DFT results

At the PBEsol level, GdTlSe2(11-20) surface in R-3m (6.2 Å thin film) shows an avg. NN distance r_NN of 2.869 Å, an extent of the slab's atomic coordinates along the surface normal of 4.220 Å and a min. internuclear distance of 2.725 Å.
According to PBEsol, La on the Nd site (La_{Nd}) in NdRu2Si2 in I4/mmm (1 out of 5) has a substitution energy E_sub of -0.07 eV.